First-principles data

Q: What does DFT-r2SCAN give for CaGa₂SrZn₂ (#164)?
A: The V_zz at the Ga nucleus is 9.48 ×10²¹ V/m², the electric field gradient asymmetry η at the gallium nucleus is 0.00, the Ga quadrupolar coupling constant C_Q (absolute value) is 39.2 MHz and the highest Ga NQR frequency is 19.6 MHz.